Ni3Si4 (R-3m), element: Ni / r2SCAN, harmonic / RMS displacement of Ni along one axis at 298 K (r2SCAN) 0.073 Å